First-principles data

| Crystal | Symmetry | Method | Result |
|---|---|---|---|
| AlO<sub>8</sub>TlV<sub>2</sub> | No. 12 | DFT (r2SCAN) | C<sub>44</sub> 48.6 GPa; C<sub>55</sub> 47.8 GPa; C<sub>66</sub> 50.2 GPa; C<sub>15</sub> 16.7 GPa; C<sub>25</sub> -2.4 GPa; C<sub>35</sub> 13.3 GPa |
| D03-ordered AlFe<sub>3</sub> | - | DFT (r2SCAN) | λ at the reflectance dip 480 nm; reflectance at the dip minimum 49 % |
| C10H12F6FeN4O6S2 | P-1 | r2SCAN+rVV10 | fluorine 2p occupation number per atom 4.9; F 2p-band center vs. VBM (occupied states) -7.78 eV |
| Ir<sub>6</sub>Ni<sub>2</sub>Ru<sub>3</sub> | No. 2 | DFT (r2SCAN) | mean Bader effective charge Q<sub>B</sub> of Ni 0.23 e; mean Bader effective charge Q<sub>B</sub> of Ru 0.25 e; mean Bader effective charge Q<sub>B</sub> of Ir -0.20 e |
| Cs<sub>2</sub>FeH<sub>6</sub>Na | No. 164 | DFT (r2SCAN) | magnitude of the H quadrupole coupling constant 0.056 MHz; highest zero-field quadrupole resonance frequency of the H nuclei 0.045 MHz |
| C9H8ClCoN3O3 | Cc | r2SCAN+rVV10 | C–C nearest-neighbor distance 1.38 Å; minimum cobalt–oxygen bond distance d<sub>min</sub> 2.03 Å; minimum hydrogen–chlorine bond distance d<sub>min</sub> 2.25 Å |
| CoGe<sub>2</sub>NiY | No. 119 | DFT (r2SCAN) | absorption cross section per unit volume of a small sphere in water from 400 to 700 nm 18 μm²/μm³; absorption cross section per unit volume of a small sphere in water from 700 to 1350 nm 8.3 μm²/μm³ |
| La2Ir4SbAs3 | P-4m2 | DFT (r2SCAN) | arsenic 4p occupation number per atom 3.4; normalized first moment of the occupied As 4p projected density of states about E<sub>F</sub> -4.86 eV |